Simulation summary

- Mg diffusion along the Σ5(310)[001] STGB in fcc Rh: GGA-PBEsol (remark: the same calculation in r2SCAN missed its lab check; may depend on the cell's width) activation energy for diffusion along [001] (including any defect formation energy) 2.01 eV, change in diffusion activation energy from bulk to boundary (direction of lowest activation energy) -1.91 eV, ΔQ + E$_{seg}$ for the direction of lowest activation energy, with ΔQ = Q$_{gb}$ − Q$_{bulk}$ -2.50 eV